First-principles data

Task: estimate the r2SCAN result for La3Ag2N (space group Cmmm).
Answer: mean Bader charge (La) 1.24 e, mean Bader charge (Ag) -0.95 e and mean Bader charge (N) -1.82 e

Task: estimate the r2SCAN result for orthorhombic Ba-Y-Cu compound BaYCu10 (space group Pmmm, #47).
Answer: states at the Fermi level 0.46 per eV per atom

Task: estimate the r2SCAN result for rhombohedral NaBa3TaO6 (sodium barium tantalum oxide) (space group R-3c, #167).
Answer: bulk modulus 93 GPa

Q: What does r2SCAN+rVV10 give for triclinic Ge8Se7S (space group P-1, #2)?
A: The hole density of states mass is 1.3 m_e, the effective density of valence states at 300 K is 3.7e+19 per cm³ and the distance to the next valence band is 0.40 eV.